Computed values

compound  symmetry  system  method  remark  result
Hf3Pt2PdZnIn2  Amm2  (010) surface, 12.9 Å film  r2SCAN+SOC  -  density of states within about 0.2 eV of the Fermi level 0.582 states/eV per atom
Nb5W3  P4/mmm  -  PBEsol  -  density of states within about 0.2 eV of the Fermi level 0.801 states/eV per atom; shear modulus (Hill average) 65.09 GPa; Young's modulus (Hill average) 178.3 GPa; elastic constant C11 368.2 GPa; elastic constant C12 158.5 GPa; elastic constant C13 162.4 GPa
monoclinic calcium ruthenium oxide (Ca2Ru3O10)  C2/m  -  r2SCAN  -  formation energy -1.62 eV/atom
triclinic nickel fluoride (NiF4)  P-1  substitutional chlorine impurity at the fluorine site (3-fold site), site fraction 1/28  HSE12  -  calculated widest gap near the Fermi level 5.937 eV; calculated gap between filled and empty levels 5.937 eV; net spin moment of the cell 14 μB; largest spin moment on one atom 1.810 μB
In2VO5  Cmcm  (001) surface, 5.1 Å film  HSE06  -  net magnetic moment 0.12 μB/atom
TaSn3S6Se2  -  sheet  EV93  -  density of states within about 0.4 eV of the Fermi level 0.175 states/eV per atom
tetragonal V3Mo4 intermetallic  I4/mmm  (100) slab, 7.6-Å-thick slab  r2SCAN+SOC  -  density of states within about 0.2 eV of the Fermi level 0.904 states/eV per atom
tetragonal Co3LiGa2 intermetallic  P4/mmm  -  r2SCAN+rVV10  -  density of states within about 0.4 eV of the Fermi level 0.667 states/eV per atom; spin polarisation near the Fermi level -39.67 %; largest spin moment on one atom 1.453 μB
IrNi7  Fm-3m  Ru substituting for Ir, 1 in 4  PBEsol  doubtful  net spin moment of the cell 17.74 μB
rhombohedral PbSnSSe (11-20) surface  R3m  4.2-Å-thick slab  MS1  doubtful: the cells may differ in a second way, such as a distortion that only some of them made, so their differences needn't come from the stated change  electron affinity 3.26 eV
orthorhombic WS2O  Cmme  -  HSE12  doubtful: it relaxed to a cell whose proportions differ from the given one's by over 8%  energy of mixing from WO3 and WS3 in the P4/nmm structure -13.48 meV/atom
Fe4IrAl5 intermetallic  -  (110)-oriented film, approximately 8 Å thick, with Ga on the outermost Al sites  PBEsol  -  net magnetic moment 0.56 μB/atom
rhombohedral Sc2PSe  R-3m  -  r2SCAN  -  lattice constant a 3.789 Å; lattice constant c 18.92 Å; density 4.232 g/cm³; mean distance to the nearest neighbour 2.655 Å; mean distance from P to its 6 nearest neighbours 2.610 Å
LaTaO4  Cmc21  -  PBE0-1/3  -  calculated widest gap near the Fermi level 6.610 eV; calculated gap between filled and empty levels 6.610 eV
2H ε-GaSe  -  substitutional lead impurity at the selenium site (site 2 of 2), site fraction 1/16  PET-OMat-S (machine-learned potential)  doubtful: it includes the strain energy of another functional's geometry  substitution energy 2.63 eV
hexagonal Pt2Cu intermetallic  P63/mmc  (0001) slab, 13.2-Å-thick slab  HSE06  doubtful: it includes the strain energy of another functional's geometry  surface energy 1.06 J/m2